When the initial uptake of tricarbonyl(trimethylenemethane)ruthenium after the inhibitor butylamine (100 Pa; a full layer wherever it stays) on bare TiN(100) versus amorphous SiO2 with 4.1 OH per nm² (precursor at 10 Pa) is calculated with transition-state theory on rev-vdW-DF2//r2SCAN+rVV10 (no better than guessing on published processes) (remark: this method missed its lab check on sticking probabilities; first steps on ideal surfaces, not a film's selectivity; one patch of a glass that a learned potential made; the reference surface relaxed to a lower form; the slab has a lower form; this approach missed its lab check on selectivity; uptake on TiN(100) may be too low), the log₁₀ of the uptake selectivity ratio, TiN(100) over SiO2, at 150 °C is -43.2.